[DD-RSH-CAM] anosovite-type Ta3N5, gold-for-tantalum substitution, Wyckoff position 8f, coordinated by 6 N at 2.09 Å on average: distance from the Au atom to its nearest neighbour, N (charge 0) = 2.06 Å, displacement of the Au atom from the lattice site (charge 0) = 0.11 Å, distance from the Au atom to its nearest neighbour, N (charge -2) = 1.99 Å, displacement of the Au atom from the lattice site (charge -2) = 0.61 Å, distance from the Au atom to its nearest neighbour, N (charge -4) = 2.00 Å, displacement of the Au atom from the lattice site (charge -4) = 1.21 Å
[DFT-HSE06] monoclinic GaAl7N8 [Cm, #8], gold-for-aluminum substitution, ordered compound, not a random alloy, Wyckoff site 2a, 4 × N at d_avg = 1.90 Å: distance from the Au atom to its nearest neighbour, N (charge -2) = 2.21 Å, displacement of the Au atom from the lattice site (charge -2) = 0.21 Å
[DD-RSH-CAM] monoclinic ScAl7N8 [Cm, #8], gold-for-aluminum substitution, ordered compound, not a random alloy, Wyckoff site 2a, 4 × N at d_avg = 1.91 Å: distance from the Au atom to its nearest neighbour, N (charge -1) = 2.15 Å, displacement of the Au atom from the lattice site (charge -1) = 0.11 Å, distance from the Au atom to its nearest neighbour, N (charge -2) = 2.25 Å, displacement of the Au atom from the lattice site (charge -2) = 0.19 Å